r2SCAN meta-GGA run on Ag1 Mg1 Sr2 (P4/mmm, tetragonal) (remark: doubtful) finished: mean magnitude of the group velocity on the Fermi surface = 4.126 10⁵ m/s, intraband plasma frequency ω_p (E ∥ c) = 4.342 eV
GFN1-xTB (tight binding) run on ordered In0.2Ga0.8As (I-4m2, tetragonal) finished: lowest q = 0 optical phonon frequency ν_opt (minus sign if imaginary) = 28.95 cm^-1
G0W0+BSE run on Al1 B4 N5 (I-4m2, tetragonal), -2% uniaxial strain parallel to [110] finished: binding energy E_b of the lowest-energy direct exciton = 0.375 eV, refractive index at 589 nm including excitonic effects = 2.146
PET-OMat-S+D3(BJ) (machine-learned potential) run on Mo3 S1 Se4 Te1 (Cm, monoclinic) finished: bulk elastic modulus = 52 GPa
PET-OMat-S (machine-learned potential) run on Cu1 Hf2 Pd1 (Fm-3m, cubic) finished: bulk elastic modulus = 135 GPa
HSE06 hybrid DFT run on ordered Mg0.5Cd0.5O (R-3m, rhombohedral), +1% (0001) biaxial strain finished: calculated min. direct gap = 3.357 eV, E_strained − E_unstrained = 1.861 meV/atom, mean in-plane normal stress in the tension-positive convention = 2.848 GPa
GGA-PBEsol run on t-HfO2, -1.2% (001) biaxial strain finished: lowest q = 0 optical phonon frequency ν_opt (minus sign if imaginary) = 110.2 cm^-1, directionally averaged lattice thermal conductivity κ_L at 300 K = 6.242 W m⁻¹ K⁻¹, lattice thermal conductivity perpendicular to the c axis at 300 K = 6.893 W m⁻¹ K⁻¹, c-axis κ_lat at 300 K = 4.942 W m⁻¹ K⁻¹, mean κ_lat of the monoisotopic crystal at T = 300 K = 6.250 W m⁻¹ K⁻¹; vs measured: unstrained HfO2 (monoclinic, P21/c): thermal conductivity = 1.14 W/(m K); unstrained HfO2 (phase not stated): thermal conductivity = 1.7 W/(m K) (298 K, typical insulator ceramic, specific gravity 9.0), thermal conductivity = 1.73 W/(m K) (ceramic, density 9.0 g/cm3)
HSE06 hybrid DFT run on Al3 Ga2 Rh1 (Immm, orthorhombic) finished: lowest q = 0 optical phonon frequency ν_opt (minus sign if imaginary) = 60.73 cm^-1
DFT-LDA run on Cr2 Pt3 (I4/mmm, tetragonal), same cell size and shape as V2Pt3 (remark: doubtful) finished: magnetic moment = 0.00 μB/atom
MACE-MPA-0+D3(BJ) (machine-learned potential) run on Hg6 S5 Se1 (P1, triclinic) finished: formation energy from the elements = -0.21 eV/atom
HSE06 hybrid DFT run on Ag1 In1 O8 Te2 (C2/m, monoclinic), +3% (001) biaxial strain finished: relative change in the (001) interplanar spacing = -1.805 %
GGA-PBEsol run on NaLu2NbO6 (R3) finished: bulk elastic modulus = 109 GPa